Calculated properties

| crystal | space group | case | functional | remark | result |
|---|---|---|---|---|---|
| gaseous Ru(dmpd) | - | name: (2,4-dimethylpentadienyl)ruthenium | binary-encounter-Bethe (BEB) theory on Hartree-Fock orbitals with an ωB97M-V threshold | not checked against measurements; Hartree-Fock's electronic state may differ from DFT's | total ionization cross section at an incident electron energy of 8 eV 0.498 Å²; total ionization cross section at an incident electron energy of 10 eV 1.24 Å²; total ionization cross section at an incident electron energy of 12 eV 2.59 Å²; total ionization cross section at an incident electron energy of 15 eV 5.01 Å²; total ionization cross section at an incident electron energy of 20 eV 9.93 Å²; total ionization cross section at an incident electron energy of 30 eV 16.9 Å² |
| Ru(dmpd)2 adsorbed on Ru(10-11) | - | dmpd: 2,4-dimethylpentadienyl | rev-vdW-DF2 | this method missed its lab check | adsorption energy E_ads (negative = bound) -1.29 eV; formation energy (reference species: Ru(s), CH4(g), H2(g)) 12.75 eV |
| clean Ru(0001) vs. hydroxylated m-ZrO2(-111) with 4.5 bridging OH/nm² | - | initial uptake of bis(ethylcyclopentadienyl)ruthenium after the inhibitor trimethoxy(propyl)silane (100 Pa; a full layer wherever it stays), precursor at 10 Pa | transition-state theory on optB88-vdW//r2SCAN+rVV10 (no better than guessing on published processes) | r2SCAN+rVV10 missed its lab check on sticking probabilities; first steps on ideal surfaces, not a film's selectivity; this approach missed its lab check on selectivity; uptake on Ru(0001) is rough; uptake on ZrO2 may be too low | decadic logarithm of the uptake rate ratio r(Ru(0001))/r(ZrO2) at 150 °C 35.3; decadic logarithm of the uptake rate ratio r(Ru(0001))/r(ZrO2) at 250 °C 28.6; decadic logarithm of the uptake rate ratio r(Ru(0001))/r(ZrO2) at 350 °C 24.1 |
| gaseous GeH3Cl | - | name: chlorogermane | CCSD(T)//ωB97X-D3(BJ) | - | IP_vert 11.37 eV |
| gaseous HfMeF3 | - | name: trifluoro(methyl)hafnium | ωB97M-V without VV10//ωB97X-D3(BJ) | not checked against measurements | static isotropic electronic polarizability α_iso 7.41 Å3 |
| pristine RuAl (110) facet | - | Cl atom (bonded to Mo) of intact adsorbed MoOCl4, coverage 1.00 per nm² | r2SCAN+rVV10 | at best metastable, as a reacted form is lower | bond distance R(Cl–Mo) 2.30 Å; Δz above the uppermost heavy atom of the adsorbate-free surface 4.4 Å |
| LiNbO3 | R3c, #161 | LiNbO3-type structure, in compression along [10-10], other stresses relaxed | r2SCAN meta-GGA | past the peak, where the crystal may have given way; past the first instability in r2SCAN | length of the most stretched Li–O bond at 22.5% compressive strain 2.449 Å |
| amorphous HfO2 surface with an OH density of 6.7 nm⁻² | - | reaction OH* + BuCCH → C6H9* + H2O (BuCCH = 1-hexyne), 1.19 nm² cell, gas at 10 Pa | transition-state theory on ωB97M-V//r2SCAN+rVV10 | r2SCAN+rVV10 missed its lab check on sticking probabilities; one patch of a glass that a learned potential made | log10 of the net rate per site in s⁻¹ at 150 °C, ignoring competing reactions -3.0; log10 of the net rate per site in s⁻¹ at 250 °C, ignoring competing reactions -2.0; log10 of the net rate per site in s⁻¹ at 350 °C, ignoring competing reactions -1.5; log10 of the net rate per site in s⁻¹ at 450 °C, ignoring competing reactions -1.3 |